Computed values

With DFT (PBEsol), we obtain for a neutral Ga vacancy defect (Vac(Ga)) in trigonal Al4 B1 Ga1 N6 (space group P3) (72-site supercell) a total spin magnetic moment of the cell of 3 μ_B and a largest atomic spin magnetic moment of 0.404 μ_B.
With WC, we obtain for the (001) cubic potassium tungsten sulfide K3WS4 surface (space group I-43m) (19.0 Å slab) a work function φ of 3.1 eV.
With PBEsol+DMFT, we obtain for the (110) facet of cubic HfNbMnCo intermetallic (space group F-43m) (6.5 Å slab) a largest long-lived d-shell local moment in the paramagnetic state of 2.448 μ_B and a maximum equal-time d-shell moment of 2.943 μ_B.
With DFT (PBEsol), we obtain for a neutral La vacancy in LaPd5Al2 (space group I4/mmm) (32-atom cell, from the pure elements) a formation enthalpy of 4.3 eV.